formula; symmetry; system; method; net spin magnetisation per cell [μB]; largest atomic spin magnetic moment [μB]
cubic Sr₂MoAlO₆; Fm3̄m; neutral aluminum-site vacancy (V_Al), 40-atom simulation cell; HISS; 1; 0.232